Simulation summary

Calculations on an interstitial platinum atom in 4H-SiC (4H polytype, charge -1, spin 1/2, about C1 symmetry, nucleus: Si with 2 C at 1.81 to 1.85 Å, 1 Pt at 2.13 Å and 2 Si at 2.54 to 2.57 Å, with the most spin) with DFT-HSE06 (remark: the isotropic part lacks core polarization) yield a principal ²⁹Si hyperfine value (smallest in size) of -289 MHz, a principal ²⁹Si hyperfine value (middle in size) of -290 MHz and a principal ²⁹Si hyperfine value (largest in size) of -419 MHz.
With harmonic transition-state theory on optB88-vdW//rev-vdW-DF2, we obtain for the reaction CH3OH* → CH3* + OH* on Ru(0001) precovered with 1.3 cod per nm² (1.59 nm² cell, cod: 1,5-cyclooctadiene) (remark: the same calculation in rev-vdW-DF2 missed its lab check on clean surfaces' barriers) a log10 of the forward rate constant in s⁻¹ (200 °C) of -2.0, a log10 of the forward rate constant in s⁻¹ (300 °C) of 0.7, a log10 of the forward rate constant in s⁻¹ (400 °C) of 2.7, a log10 of the backward rate constant in s⁻¹ (300 °C, per site at unit coverages) of -4.5 and a log10 of the reaction probability per collision from the gas (300 °C, if the layer doesn't block it) of -9.9.
Calculations on the reaction IrCp(CO)2* → Ir(CO)2* + (Cp)* on Ir(111) precovered with 5.6 CO per nm² (A = 1.61 nm²) with r2SCAN+rVV10//rev-vdW-DF2 (remark: the same calculation in rev-vdW-DF2 missed its lab check on clean surfaces' barriers) yield an energy of the transition state relative to the gas-phase reactant of -2.56 eV and an energy of the transition state less that on the clean surface, both relative to the gas of 1.11 eV.
Calculations on the gas-phase addition pathway from MoOCl₄ + HF to Mo(OH)Cl₄F with r2SCAN-D4//ωB97X-D3(BJ) (remark: not checked against measurements) yield a reaction enthalpy at 298 K of 26.8 kJ/mol.
With r2SCAN+rVV10//rev-vdW-DF2, we obtain for Ru(CH₃)Cl(CO)₃* + H* → RuCl(CO)₃* + CH₄* on RuAl(110) (Al/Ru termination) (remark: the same calculation in rev-vdW-DF2 missed its lab check; a much lower path may exist; the slab's lower magnetic state isn't used) an activation barrier from the separately adsorbed reactants of 2.01 eV.
Calculations on a 4-atom Re cluster on bare C54-TiSi₂(001) (lowest-energy structure found, unreacted with the surface) with DFT-PBEsol (remark: the same calculation in r2SCAN+rVV10 missed its lab check; rests on an intact structure that is metastable against reacting with the surface; the thin slab distorts; the surface is metastable, as it has a lower form) yield an energy per atom relative to the bulk metal of 1.39 eV, a binding energy per atom against free atoms (positive if bound) of 7.40 eV and an energy to split into adsorbed clusters of 2 and 2 atoms of 2.24 eV.
Calculations on iodine replacing tellurium in 2H-MoTe₂ in P6₃/mmc, #194 with DFT-HSE06 (remark: this method missed its lab check on levels) yield a zero phonon line (hole capture at charge 0) of 0.78 eV, a relaxation energy (hole capture at charge 0) of 0.18 eV, a mean phonon energy (hole capture at charge 0) of 21 meV, a lower bound on the Huang Rhys factor (hole capture at charge 0) of 8.6, a classical barrier to nonradiative capture (hole capture at charge 0) of 0.48 eV and an emission peak if radiative (hole capture at charge 0) of 0.60 eV.
With DFT-PBEsol, we obtain for diffusion of the interstitial C along the coincidence interface of IrAl(110) with Ta-terminated WC-type TaN(0001) (9:16 lattice match, 5.9° rotation, strains of -0.4% and -4.2% in TaN) (remark: the same calculation in r2SCAN missed its lab check; an idealized interface) a migration barrier (along [001]) of 2.45 eV, a migration barrier (along [1-10]) of 2.45 eV, a migration barrier in the easiest direction minus the bulk's of 2.23 eV and a migration barrier in the easiest direction minus the bulk's, plus the segregation energy of -1.81 eV.
With DFT-r2SCAN, we obtain for nitrogen replacing oxygen neighboring an oxygen-site vacancy in sapphire (Al₂O₃) (net spin moment: 0 μB for charge +3, 1 μB for charge +2, metastable defect configuration for charge +3) (remark: one charge would lose its carrier to a band; this method missed its lab check) a transition level above valence band (+3/+2) of -0.17 eV and a transition level below conduction band (+3/+2) of 7.32 eV.
With ωB97M-V//ωB97X-D3(BJ), we obtain for the vapor-phase ligand metathesis of Pt(CH₃)₂(CO)₂ with SiCl(CH₃)₃ giving Pt(CH₃)Cl(CO)₂ and Si(CH₃)₄ a Eckart tunneling factor at the highest transition state (100 °C) of 1, a Eckart tunneling factor at the highest transition state (200 °C) of 1, a Eckart tunneling factor at the highest transition state (300 °C) of 1 and a Eckart tunneling factor at the highest transition state (400 °C) of 1.
Calculations on an added Al atom (bonded to 1 O at 1.84 Å and 4 N at 2.03 to 2.12 Å; 0.4 Å outside the electrode's outer plane) at Al on Ti's site (0.4 Å outside the electrode's outer plane) in a stack of MIM structure with a monoclinic HfO₂(010) dielectric and TiN(001) electrodes with LAK ΔSCF on r2SCAN geometries (remark: atoms' shifts narrowly missed their lab check; one small model of the interface; the stack has a lower, rebuilt form; the oxide's binding energies are probably too high) yield a core-level Al 2p binding energy (from the Fermi level, calibrated to one measured line) of 74.80 eV.
Calculations on I:CdS in the wurtzite (P6₃mc) structure at [I] = 5.5×10²⁰ cm⁻³, i.e. 2.78% of the S sites (periodically repeated neutral impurity, at the pure host's r2SCAN+rVV10 lattice constants, SOC not included) with TASK on r2SCAN geometries (remark: not checked against measurements) yield a Fermi level above the conduction band edge (undoped host with as many electrons in jellium) of 0.829 eV.